Simulation summary

Mn$_{3}$FePd$_{3}$Ni (#44), uniaxial strain ε = +3% along [100] by PET-OMat-S (machine-learned potential) (remark: not the ground state) -> average volume per atom 14 Å³/atom
LiZnVS4 (I-4), at 0.5 GPa by DFT-PBE -> incompressibility 25 GPa